formula	symmetry	system	theory	remark	maximum local spin moment [Bohr magnetons]
NiPtO3	R-3	(11-20) surface, 10.3 Å film	r²SCAN+rVV10	not the ground state; doubtful: the run may have ended in a false, metastable or unconverged electronic or spin state	1.617
K2TiF5	Immm	(100) surface, 8.0 Å film	PBEsol	-	0.808
AlGa$_3$In$_4$P$_8$	Pm	neutral $\mathrm{Va_{In}}$ (site 1 of 4), periodic cell with 32 atoms	r²SCAN+D3(BJ)-ATM	-	0.461
NbVO$_4$	C2/m	-	N12	-	1.740
IrMgRbCl$_6$	P312	neutral $\mathrm{H_{i}}$, periodic cell with 27 atoms	r²SCAN	doubtful: the result may have an error that comes from the set-up or the analysis	0.323
CsFeGaF6	P312	(11-20) surface, 10.8 Å film	r²SCAN+rVV10	-	3.582
Sn6GeSi5	P3m1	neutral Sn vacancy (site 3 of 6), 36-atom cell	r²SCAN+rVV10	-	0.008
LuH$_2$O$_2$Cl	Pnma	$\mathrm{N_{O}}$ (site 2 of 2), with 6.25% nitrogen	r²SCAN	doubtful: the result may have an error that comes from the set-up or the analysis	0.255
SnMnSe$_4$	C2/m	2D slab, 1-layer	HSE06	-	3.749
BiMnCuSe$_3$	P2$_1$/m	(010) surface, 7.8 Å thick	r²SCAN	not the ground state	4.415
Mg5Ni3O8	R-3m	-	r²SCAN	-	1.645
C$_3$Se$_2$Cl$_4$	P2$_1$/m	neutral $\mathrm{Va_{C}}$ (next to 2 C), periodic cell with 36 atoms	r²SCAN+D3(BJ)	-	0.468